1. amorphous InGaZnO4 (cooled at 270 K/ps), O atom (bonded to 2 In and 1 Ga at 1.87 to 2.10 Å), defect-free, quenched sample 3: LAK on r2SCAN geometries (remark: such values missed their lab check; a learned potential made the glass) nuclear quadrupole coupling constant C_Q of ¹⁷O 5.51 MHz
2. amorphous In-Ga-Zn oxide (In:Ga:Zn = 1:1:4), O atom (bonded to 1 Ga and 3 Zn; 2.92 Å from the defect) at an O vacancy (charge 0; the missing O was bonded to 2 Ga and 1 Zn; nearest metals Ga at 1.4 Å, Ga at 1.6 Å, Zn at 1.7 Å, Ga at 3.1 Å and Ga at 3.5 Å): r2SCAN meta-GGA (remark: such values missed their lab check; a learned potential made the glass) nuclear quadrupole coupling constant C_Q of ¹⁷O -2.58 MHz, ηQ 0.35
3. amorphous In-Ga-Zn oxide (In:Ga:Zn = 10:1:1), O atom (bonded to 3 In; 3.26 Å from the defect) at an O vacancy (charge 0; the missing O was bonded to 3 In; nearest metals In at 1.5 Å, In at 1.9 Å, In at 2.6 Å, In at 3.0 Å and In at 3.5 Å): LAK on r2SCAN geometries (remark: such values missed their lab check; a learned potential made the glass) nuclear quadrupole coupling constant C_Q of ¹⁷O 4.94 MHz
4. amorphous indium gallium zinc oxide with an atomic ratio of In:Ga:Zn = 1:3:2, O atom (bonded to 3 Ga; 3.49 Å from the defect) at an O vacancy holding two H (charge +2; as one H on metal and a hydroxyl; the missing O was bonded to 2 In, 1 Ga and 1 Zn; nearest metals Ga at 1.7 Å, In at 2.2 Å, Zn at 2.6 Å, In at 2.7 Å and Ga at 3.7 Å): r2SCAN meta-GGA (remark: such values missed their lab check; a learned potential made the glass) nuclear quadrupole coupling constant C_Q of ¹⁷O 4.40 MHz, ηQ 0.23
5. amorphous indium gallium zinc oxide with an atomic ratio of In:Ga:Zn = 2:1:1, O atom (bonded to 2 In and 1 Zn at 1.89 to 2.13 Å), defect-free, quenched sample 4: r2SCAN with semicore states (remark: such values missed their lab check; a learned potential made the glass) nuclear quadrupole coupling constant C_Q of ¹⁷O 2.94 MHz
6. amorphous indium gallium zinc oxide with an atomic ratio of In:Ga:Zn = 1:3:6, O atom (bonded to 1 Ga and 3 Zn; 2.99 Å from the defect) at an O vacancy (charge 0; the missing O was bonded to 1 Ga and 3 Zn; nearest metals Ga at 1.6 Å, Zn at 1.6 Å, Zn at 1.9 Å, Zn at 2.5 Å and Zn at 3.3 Å): r2SCAN meta-GGA (remark: such values missed their lab check; a learned potential made the glass) nuclear quadrupole coupling constant C_Q of ¹⁷O 3.73 MHz, ηQ 0.39
7. amorphous In-Ga-O with In:Ga = 1:2, O atom (bonded to 1 In and 3 Ga; 3.75 Å from the defect) at an O vacancy (charge +2; the missing O was bonded to 1 In and 2 Ga; nearest metals Ga at 2.1 Å, In at 2.1 Å, Ga at 2.2 Å, Ga at 2.6 Å and Ga at 3.4 Å): LAK on r2SCAN geometries (remark: such values missed their lab check; a learned potential made the glass; includes a lasting rearrangement of the glass) nuclear quadrupole coupling constant C_Q of ¹⁷O -2.29 MHz
8. amorphous Ga-Zn-O with Ga:Zn = 1:5, O atom (bonded to 4 Zn; 2.63 Å from the defect) at an O vacancy holding one H (charge -1; as H on metal; the missing O was bonded to 4 Zn; nearest metals Zn at 1.8 Å, Zn at 1.8 Å, Zn at 2.2 Å, Zn at 2.7 Å and Zn at 3.3 Å): r2SCAN meta-GGA (remark: such values missed their lab check; a learned potential made the glass; metals trap two of the electrons, and in HSE06 such forms are almost never as stable as charge +1) nuclear quadrupole coupling constant C_Q of ¹⁷O -2.05 MHz, ηQ 0.26
9. amorphous indium gallium zinc oxide with an atomic ratio of In:Ga:Zn = 4:1:1, O atom (bonded to 4 In at 2.14 to 2.21 Å), defect-free, quenched sample 2: HSE06 on r2SCAN geometries (remark: such values missed their lab check; a learned potential made the glass) nuclear quadrupole coupling constant C_Q of ¹⁷O 1.05 MHz
10. amorphous Ga-Zn oxide (Ga:Zn = 1:1), O atom (bonded to 2 Ga and 1 Zn; to 2 Ga without the defect; 2.29 Å from the defect) at an O vacancy holding one H (charge +1; as H on metal; the missing O was bonded to 1 Ga and 3 Zn; nearest metals Zn at 1.7 Å, Zn at 1.8 Å, Zn at 2.6 Å, Ga at 3.2 Å and Ga at 3.2 Å): HSE06 on r2SCAN geometries (remark: such values missed their lab check; a learned potential made the glass; includes a lasting rearrangement of the glass) nuclear quadrupole coupling constant C_Q of ¹⁷O 5.79 MHz
11. amorphous-phase Ga2O3, O atom (bonded to 3 Ga at 1.87 to 1.94 Å), defect-free, quenched sample 3: r2SCAN with semicore states (remark: such values missed their lab check; a learned potential made the glass) nuclear quadrupole coupling constant C_Q of ¹⁷O 6.70 MHz
12. amorphous Ga-Zn-O with Ga:Zn = 1:2, O atom (bonded to 1 Ga and 3 Zn; 2.29 Å from the defect) at interstitial H (charge -1; as a hydroxyl; nearest metals Zn at 2.4 Å, Ga at 2.5 Å, Zn at 2.5 Å, Zn at 2.5 Å and Ga at 3.0 Å): r2SCAN meta-GGA (remark: such values missed their lab check; a learned potential made the glass; metals trap two of the electrons, and in HSE06 such forms are almost never as stable as charge +1; the sign means little, as η is near 1) nuclear quadrupole coupling constant C_Q of ¹⁷O 2.75 MHz, ηQ 0.96